1. monoclinic BiVO₄ (BVO) [C2]: r2SCAN meta-GGA shortest interatomic distance d_min 1.688 Å